## GeSn<sub>3</sub>O<sub>4</sub> (space group No. 8), P = 2 GPa
r2SCAN+rVV10 results
mean electron effective mass: 0.32 m_e

## BiAs<sub>3</sub>Se<sub>3</sub>Te<sub>3</sub>, 2D slab, lattice fixed to that of BiSb<sub>3</sub>Se<sub>3</sub>Te<sub>3</sub>
DFT (r2SCAN) results
mean electron effective mass: 0.14 m_e

## hcp K (space group P63/mmc)
DFT-PBE results
remark: without LO-TO splitting
highest zone-center phonon frequency: 74 cm-1

## Sb<sub>2</sub>SeTe<sub>2</sub> (space group No. 12), (001)-plane biaxial strain: +1.5%
DFT-PBEsol results
energy relative to the unstrained cell: 2.142 meV/atom
mean in-plane stress, positive in tension: 0.786 GPa

## Mn<sub>5</sub>Nb<sub>5</sub>Si<sub>6</sub> (space group No. 157), P = 4 GPa
DFT-PBE results
lattice constant a: 7.179 Å
lattice constant c: 5.021 Å
density: 6.726 g/cm³
mean distance to the nearest neighbour: 2.454 Å
shortest distance from Nb to its first shell of neighbours: 2.451 Å
longest distance from Nb to its first shell of neighbours: 3.212 Å

## CsCl-type CsBr (space group No. 221)
WC results
shear modulus (Hill average): 10.64 GPa
Young's modulus (Hill average): 26.47 GPa
elastic constant C11: 34.31 GPa
elastic constant C12: 8.63 GPa
elastic constant C44: 9.39 GPa
experiment: shear modulus 8.8 GPa (cubic, 293 K, polycrystal average from single-crystal data), Young's modulus 22.2 GPa (polycrystal, 300 K, Hill average computed from single-crystal elastic constants), C11 30 GPa (single crystal, 298 K, adiabatic), C12 7.8 GPa (single crystal, 298 K, adiabatic), C44 7.6 GPa (single crystal, 298 K, adiabatic)

## Ni (space group Fm-3m)
EAM (force field) results
energy relative to the bcc structure: -112.0 meV/atom

## Cu2InAlO4 (space group C2/m)
DFT-PBEsol results
lattice constant a: 11.52 Å
lattice constant b: 3.053 Å
lattice constant c: 5.425 Å
density: 5.855 g/cm³
mean distance to the nearest neighbour: 1.886 Å
β of the conventional cell: 98.25 °

## AlTaO4 (space group Pbcn), -0.8% biaxial strain in the (010) plane
MACE-MPA-0 (machine-learned potential) results
lowest optical phonon at the zone centre (negative if imaginary): 85.89 cm⁻¹

## AlGaN<sub>2</sub> (space group No. 156), (0001)-plane biaxial strain: +0.5%
hybrid DFT (HSE06) results
calculated band gap: 4.09 eV

## Nb<sub>3</sub>TaN<sub>4</sub> (space group No. 25)
SCAN results
remark: doubtful
hole mass (harmonic mean over directions): 0.227 m_e

## SbSeBr (space group No. 62)
MACE-MPA-0+D3(BJ) (machine-learned potential) results
volume: 29.7 Å³/atom